Within PET-OMAD-S (machine-learned potential), Cu$_2$AgIr (P3m1, no. 156) is found to have a mean atomic volume of 13.5 Å³/atom. Within PET-OMat-S (machine-learned potential), ordered Sc$_{0.5}$In$_{0.25}$Al$_{0.25}$N (Cmmm, no. 65) is found to have a Hill-averaged shear modulus G$_H$ of 131.7 GPa, a Young's modulus E in the Hill approximation of 321.8 GPa, a Voigt-Reuss-Hill Poisson ratio ν$_{VRH}$ of 0.222, a polycrystalline longitudinal elastic wave velocity v$_l$ of 8.300 km s⁻¹, a v$_t$ (polycrystal) of 4.963 km s⁻¹ and a θ$_D$ from elastic constants of 731.5 K. ordered Sn$_{0.375}$Ge$_{0.625}$ (P-43m, no. 215) was studied in PET-OMAD-S (machine-learned potential), where its polycrystalline longitudinal elastic wave velocity v$_l$ equals 3.943 km s⁻¹, its v$_t$ (polycrystal) equals 2.143 km s⁻¹ and its θ$_D$ from elastic constants equals 237.0 K. Within PBE, alpha-Zr$_2$N$_2$S (+1.5% equibiaxial strain in (0001)) is found to have a calculated E$_g$ (direct) of 1.538 eV. AlCu (Pm-3m, no. 221) was studied in PBE, where its DOS near E$_F$ (about ±0.2 eV) equals 0.348 states/eV per atom and its average Fermi velocity equals 8.915 10⁵ m/s. Within PBEsol, ZrSiC$_2$ (P3m1, no. 156) is found to have an elastic modulus C$_{13}$ of 131.8 GPa, an elastic modulus C$_{33}$ of 225.5 GPa, an elastic modulus C$_{44}$ of 32.44 GPa, a Voigt-Reuss-Hill Poisson ratio ν$_{VRH}$ of 0.357, a polycrystalline longitudinal elastic wave velocity v$_l$ of 7.200 km s⁻¹ and a v$_t$ (polycrystal) of 3.392 km s⁻¹. Within r2SCAN, kotulskite (PdTe) (+1.5% equibiaxial strain in (0001)) is found to have an ab-plane ρ × λ of 12.11 10⁻¹⁶ Ω m², a ρ × λ parallel to the c axis of 6.830 10⁻¹⁶ Ω m², a strain energy per atom of 4.777 meV/atom and an average in-plane stress (tensile positive) of 2.370 GPa. Within SevenNet-l3i5 (machine-learned potential), ordered Ge$_{0.5}$Si$_{0.5}$C (R3m, no. 160) (-3.6% equibiaxial strain in (11-20)) is found to have a strain energy per atom of 34.51 meV/atom and an average in-plane stress (tensile positive) of -13.43 GPa. 2H-SnS$_2$ was studied in PBEsol on HSE06 bands + spin-orbit coupling, where its μ$_h$ in the basal plane at room temperature equals 5.728 cm²/(V s), its 300 K hole mobility along the crystallographic c axis equals 35.87 cm²/(V s), its hole mobility at room temperature averaged over directions in the strained plane equals 5.728 cm²/(V s) and its p-type carrier mobility at room temperature, perpendicular to the plane of applied strain equals 35.87 cm²/(V s). Within LDA, Na2O (Fm-3m) is found to have a minimum optical phonon frequency ω$_{min}$ at the Γ point (imaginary modes negative) of 255.4 cm-1. SnAuLa (P6$_3$mc, no. 186) (at the lattice parameters of LaAuGe) was studied in r2SCAN (remark: doubtful), where its DOS near E$_F$ (about ±0.2 eV) equals 0.264 states/eV per atom. Within PET-MAD-S 1.6 (machine-learned potential), W$_3$Nb (Pm-3m, no. 221) is found to have a mean atomic volume of 16.7 Å³/atom.